First-principles data

amorphous Si3N4 with 4.3 NH2 and 4.3 NH per nm², reaction N-H* + Ru(tmm)(CO)3 → N-Ru(CO)3(tmm·H)* (Ru(tmm)(CO)3 = tricarbonyl(trimethylenemethane)ruthenium) at a full inhibitor layer of benzenethiol (bound by PhSH + NH2* → C6H5S* + NH3; 3.4 per nm²), less one molecule per cell,, 1.16 nm² cell; r²SCAN+rVV10 (remark: one patch of a glass that a learned potential made; the slab has a lower form); Bader charge of the reacting N atom at the transition state: -1.57 e; Bader charge of the reacting H atom at the transition state: 0.37 e; Bader charge of the reacting Ru atom at the transition state: 1.02 e; Bader charge of the reacting C atom at the transition state: -0.16 e